Simulation summary

[vdW-DF-cx] hcp Ir in P63/mmc (remark: doubtful): mean magnitude of the group velocity on the Fermi surface = 5.338 10⁵ m/s
[DFT (r2SCAN)] GaAg3 in Pm-3m (remark: doubtful): mean magnitude of the group velocity on the Fermi surface = 12.00 10⁵ m/s
[DFT (LDA)] CaGe in #63, +3% isotropic strain within the (001) plane (remark: doubtful): mean magnitude of the group velocity on the Fermi surface = 3.805 10⁵ m/s
[r2SCAN+D3(BJ)] La2IrNi in R3m (remark: doubtful): mean magnitude of the group velocity on the Fermi surface = 2.544 10⁵ m/s
[DFT (LDA)] Sr2Ag in I4/mmm, on the lattice of Ba2Ag: mean magnitude of the group velocity on the Fermi surface = 3.984 10⁵ m/s
[hybrid DFT (HSE06)] Sr₂Y in #139, at the lattice parameters of Sr₂Ca: mean magnitude of the group velocity on the Fermi surface = 2.439 10⁵ m/s
[rev-vdW-DF2] B2 MnPd (remark: not the ground state; doubtful): mean magnitude of the group velocity on the Fermi surface = 4.833 10⁵ m/s
[WC] La2YCd in P4/mmm: mean magnitude of the group velocity on the Fermi surface = 2.685 10⁵ m/s